| formula | symmetry | theory | result |
|---|---|---|---|
| triclinic BaVP₂O₈ | No. 2 | r2SCAN+U | volume 13.2 Å³/atom |
| orthorhombic La₂GeSb | No. 63 | r2SCAN+rVV10 | interband ε2 (0.5 eV) 18; interband ε2 (0.75 eV) 17; interband ε2 (1 eV) 16; interband ε2 (1.25 eV) 12; interband ε2 (1.5 eV) 10; interband ε2 (2 eV) 13 |
| orthorhombic Cr₅V₆Si | No. 71 | DFT-r2SCAN | states at the Fermi level 0.73 per eV per atom |
| monoclinic trichlorobiphenyl (C₁₂H₇Cl₃) | No. 9 | r2SCAN+rVV10 | hole mass (along a) 1.3 m_e; hole mass (normal to the ab plane) 24 m_e |